TiSSe, neutral vacant selenium site in a sheet, 36-atom cell, μi = μi(pure element) by LDA (remark: doubtful: it includes the strain energy of another functional's geometry) -> E_form 1.6 eV
ordered Sn0.4Si0.6C (Cm, no. 8), neutral vacant tin site (site 1 of 2), 30-atom cell, μi = μi(pure element) by PBEsol+D3 (remark: doubtful: it includes the strain energy of another functional's geometry) -> E_form 5.6 eV
MoSSe (P-6m2, no. 187), neutral molybdenum on the sulfur site, referenced to the elemental phases, 24 atoms per supercell, biaxial ε∥ = +2% in (0001) by SevenNet-l3i5 (machine-learned potential) (remark: doubtful: it includes the strain energy of another functional's geometry) -> E_form 4.8 eV
gallium(II) selenide (GaSe), neutral vacant selenium site in a sheet, in-plane biaxial strain ε = -0.8%, 36-atom cell, Ga-rich limit by MACE-MPA-0+D3(BJ) (machine-learned potential) -> E_form 1.4 eV